Computed values

[r2SCAN on r2SCAN+rVV10 geometries] aminated m-HfO2(001) surface with bridging NH2 and bridging OH coverages of 3.8 and 3.8 nm⁻², respectively, C atom (in CO2; bonded to 2 O, and to N of the surface) of reacted CO2 (turned into CH2NO2 (with NH2 from the slab, on Hf)), θ = 0.95 nm⁻² (remark: the surface is metastable, as it has a lower form; other products may be lower): Q_Bader of C (ground state) = 2.17 e
[r2SCAN on r2SCAN+rVV10 geometries] H/Ru(0001) (1 ML, fcc hollow), C atom (in C12H31MoN4, which has no bond to the surface; bonded to 3 H and N; C-N 1.48 Å; one of 3 alike) of reacted Mo(NtBu)2(NMe2)2 (turned into C12H31MoN4 (with H from the slab, with no bond to the surface)), θ = 0.63 nm⁻² (remark: other products may be lower): Q_Bader of C (ground state) = 0.26 e, range of initial-state C 1s core-level shifts among like atoms (max − min) = 0.27 eV
[r2SCAN] 4H-silicon carbide, B_{C}-B_{Si} associate, 4H, q = 0, sites: C (4 Si at 1.89 Å) and Si (4 C at 1.89–1.90 Å): ⟨q_Bader⟩ over 3 C atoms at 2.2 Å from the defect centre = -2.59 e, ⟨q_Bader⟩ over 3 Si atoms at 2.5 Å from the defect centre = 2.60 e, Q_Si (Bader, single atom at r = 2.9 Å from the defect centre) = 2.70 e, Q_Si (Bader, single atom at r = 3.1 Å from the defect centre) = 2.71 e, ⟨q_Bader⟩ over 2 Si atoms at 3.6 Å from the defect centre = 2.72 e, ⟨q_Bader⟩ over 2 Si atoms at 3.8 Å from the defect centre = 2.70 e
[r2SCAN on r2SCAN+rVV10 geometries] Si0.5Ge0.5(100) with Si–OH and Ge–H on every dimer, alternating sides along the dimer row, C atom (in C2H5; bonded to 3 H and C) of reacted ZnEt2 (split into C2H5Zn (on Ge and O) and C2H5 (on Si)), θ = 0.82 nm⁻² (remark: one random arrangement of the alloy; other products may be lower): Q_Bader of C (ground state) = 0.04 e, Bader charge on C in the core-hole state, including the charge of the hole = -1.10 e, adsorbate's uptake of Bader electrons in response to core ionisation (overstates the charge transfer) = 0.16
[r2SCAN on r2SCAN+rVV10 geometries] AlN(10-10) (clean surface), C atom (in C2H6N; bonded to 3 H and N; C-N 1.46 Å) of reacted W(NtBu)2(NMe2)2 (split into C10H24N3W (on Al and N) and C2H6N (on Al)), θ = 0.59 nm⁻² (remark: other products may be lower): Q_Bader of C (ground state) = 0.37 e, Bader charge on C in the core-hole state, including the charge of the hole = -0.77 e, adsorbate's uptake of Bader electrons in response to core ionisation (overstates the charge transfer) = 0.13
[r2SCAN on r2SCAN+rVV10 geometries] pristine copper (100) substrate, C atom (bonded to 3 F and C; one of 2 alike) of intact adsorbed hexafluoroacetylacetone (enol), θ = 0.99 nm⁻²: Q_Bader of C (ground state) = 1.81 e, Bader charge on C in the core-hole state, including the charge of the hole = 0.80 e, adsorbate's uptake of Bader electrons in response to core ionisation (overstates the charge transfer) = 0.61, range of initial-state C 1s core-level shifts among like atoms (max − min) = 0.21 eV
[r2SCAN on r2SCAN+rVV10 geometries] Al2O3 (amorphous, 7.2 surface OH per nm²), C atom (in C12H33N4Zr; bonded to 2 H, N and C; one of 4 alike) of reacted Zr(NEtMe)4 (turned into C12H33N4Zr (with H from the slab, on O)), θ = 0.45 nm⁻² (remark: one small patch, and a learned potential made the glass; the surface is metastable, as it has a lower form; other products may be lower): Q_Bader of C (ground state) = 0.46 e, Bader charge on C in the core-hole state, including the charge of the hole = -0.70 e, adsorbate's uptake of Bader electrons in response to core ionisation (overstates the charge transfer) = 0.06, range of initial-state C 1s core-level shifts among like atoms (max − min) = 0.47 eV
[r2SCAN on r2SCAN+rVV10 geometries] a-SiO2 with F coverage of 4.1 nm⁻², C atom (bonded to 3 H and N; C-N 1.45 Å; one of 3 alike) of intact adsorbed Hf(NEtMe)4, θ = 0.69 nm⁻² (remark: one small patch, and a learned potential made the glass; the surface is metastable, as it has a lower form): Q_Bader of C (ground state) = 0.39 e, Bader charge on C in the core-hole state, including the charge of the hole = -0.75 e, adsorbate's uptake of Bader electrons in response to core ionisation (overstates the charge transfer) = 0.08, range of initial-state C 1s core-level shifts among like atoms (max − min) = 0.19 eV
[r2SCAN on r2SCAN+rVV10 geometries] hydroxylated bixbyite Y2O3(111), with 3.1 bridging OH per nm², C atom (in C5HF6O2; bonded to O and 2 C; one of 2 alike) of reacted hexafluoroacetylacetone (enol) (split into C5HF6O2 (on Y) and H (on O)), coverage 0.52 per nm² (remark: other products may be lower): Q_Bader of C (ground state) = 0.96 e, range of initial-state C 1s core-level shifts among like atoms (max − min) = 0.06 eV
[r2SCAN on r2SCAN+rVV10 geometries] unfunctionalized (0001) face of hexagonal La2O3, C atom (bonded to H and 2 O, and to O of the surface) of intact adsorbed HCOOH, θ = 0.83 nm⁻² (remark: at best metastable, as a reacted form is lower; a bond of the surface opens): Q_Bader of C (ground state) = 1.62 e
[r2SCAN on r2SCAN+rVV10 geometries] Ta2O5 (amorphous, 4.7 surface OH per nm²), C atom (bonded to 3 H and O) of intact adsorbed MeOH, θ = 0.79 nm⁻² (remark: one small patch, and a learned potential made the glass; the surface is metastable, as it has a lower form): Q_Bader of C (ground state) = 0.44 e, Bader charge on C in the core-hole state, including the charge of the hole = -0.62 e, adsorbate's uptake of Bader electrons in response to core ionisation (overstates the charge transfer) = 0.12
[r2SCAN on r2SCAN+rVV10 geometries] bare W(110), C atom (in C4H10O2P; bonded to 3 H and C) of reacted BuPO3H2 (split into C4H10O2P (on W) and OH (on W)), coverage 0.67 per nm² (remark: other products may be lower): Q_Bader of C (ground state) = 0.00 e, Bader charge on C in the core-hole state, including the charge of the hole = -1.13 e, adsorbate's uptake of Bader electrons in response to core ionisation (overstates the charge transfer) = 0.34
[r2SCAN on r2SCAN+rVV10 geometries] Cu2O(111) (clean surface), C atom (bonded to H, N and C; one of 2 alike) of intact adsorbed pyridine, θ = 0.81 nm⁻² (remark: another termination may be more stable; the surface is metastable, as it has a lower form; includes a rearrangement of the slab): Q_Bader of C (ground state) = 0.45 e, range of initial-state C 1s core-level shifts among like atoms (max − min) = 0.07 eV
[r2SCAN on r2SCAN+rVV10 geometries] bare Mo(110), C atom (bonded to H and 2 C, and to 2 Mo of the surface; one of 2 alike) of intact adsorbed CpH, coverage 0.89 per nm²: Q_Bader of C (ground state) = -0.33 e, Bader charge on C in the core-hole state, including the charge of the hole = -1.19 e, adsorbate's uptake of Bader electrons in response to core ionisation (overstates the charge transfer) = 0.75
[r2SCAN on r2SCAN+rVV10 geometries] hydroxylated w-ZnO(0001) with a bridging OH coverage of 5.6 nm⁻², C atom (in C7H19N2Sn; bonded to 3 H and N; one of 4 alike) of the adsorbed product of the step O-H* + Sn(iPr)(NMe2)3 → O-Sn(iPr)(NMe2)2* + HNMe2, θ = 0.92 nm⁻² (remark: the slab has an unscreened polarization field; the product may have lower forms): Q_Bader of C (ground state) = 0.31 e, Bader charge on C in the core-hole state, including the charge of the hole = -0.80 e, adsorbate's uptake of Bader electrons in response to core ionisation (overstates the charge transfer) = 0.16, range of initial-state C 1s core-level shifts among like atoms (max − min) = 0.46 eV
[r2SCAN on r2SCAN+rVV10 geometries] (001)-oriented monoclinic ZrO2 after surface hydroxylation (7.5 × 10¹⁴ OH/cm² in bridging sites), C atom (in C6H18HfN3; bonded to 3 H and N; one of 6 alike) of the adsorbed product of the step O-H* + Hf(NMe2)4 → O-Hf(NMe2)3* + HNMe2, θ = 0.93 nm⁻² (remark: the product may have lower forms): Q_Bader of C (ground state) = 0.46 e, Bader charge on C in the core-hole state, including the charge of the hole = -0.74 e, adsorbate's uptake of Bader electrons in response to core ionisation (overstates the charge transfer) = 0.16, range of initial-state C 1s core-level shifts among like atoms (max − min) = 0.51 eV